* galena (PbS) (space group Fm-3m), S_{Pb}^{0}, 32-atom simulation cell: r2SCAN+rVV10 (remark: doubtful) net spin magnetic moment per cell 2 μB
* tetragonal Cu1 Ga1 I4 (space group I-4), Ni_{Cu}, substitution level 1/5: DFT (PBEsol) net spin magnetic moment per cell 0.999 μB, maximum atom-resolved spin moment 0.758 μB
* CuAu-ordered AlGaN2 (space group P-4m2), neutral N interstitial, 32-atom cell: r2SCAN meta-GGA net spin magnetic moment per cell 1 μB, maximum atom-resolved spin moment 0.333 μB
* trigonal Ga4 S1 Se1 Te2 (space group P3m1), Vac_{Ga}^{0} (site 4 of 4), 32-atom simulation cell: r2SCAN+rVV10 (remark: doubtful) net spin magnetic moment per cell 0.024 μB, maximum atom-resolved spin moment 0.027 μB
* Sr2TiGeO6 (space group Fm-3m), P substituting for O, 1 in 24: r2SCAN meta-GGA net spin magnetic moment per cell 1 μB, maximum atom-resolved spin moment 0.278 μB
* trigonal B1 N2 Sb1 (space group P-3m1), C_{N} (next to 3 Sb), substitution level 1/16: rev-vdW-DF2 (remark: doubtful) net spin magnetic moment per cell 0.360 μB, maximum atom-resolved spin moment 0.135 μB
* Ge3SiO8 (space group P2/m), neutral Ge vacancy (site 2 of 2), 48-atom cell: DFT (PBE) (remark: doubtful: the moment doesn't fit the electron count, so bands are partly filled on this k-mesh) net spin magnetic moment per cell 3.283 μB, maximum atom-resolved spin moment 0.375 μB
* rhombohedral Al1 Ga1 In1 O6 Y1 (space group R3), Zn_{In}, substitution level 1/4: DFT (PBEsol) net spin magnetic moment per cell 1 μB, maximum atom-resolved spin moment 0.105 μB
* gamma-Si3N4 (space group Fd-3m), C_{N}, with 3.12% carbon: DFT (PBEsol) net spin magnetic moment per cell 1 μB, maximum atom-resolved spin moment 0.261 μB
* monoclinic Cd1 Mg1 O8 Zn6 (space group Cm), N_{O} (site 2 of 6), substitution level 1/16: PBE+D3(BJ) net spin magnetic moment per cell 1 μB, maximum atom-resolved spin moment 0.546 μB
* rhombohedral Ba1 O6 Sr1 Ti2 (space group R3m), Vac_{Ti}^{0} (site 2 of 2), 30-atom simulation cell: DFT (PBE) (remark: doubtful) net spin magnetic moment per cell 4 μB
* monoclinic Al5 As4 P1 (space group Cm), Vac_{Al}^{0} (site 3 of 5), 30-atom simulation cell: DFT-LDA (remark: doubtful) net spin magnetic moment per cell 0.996 μB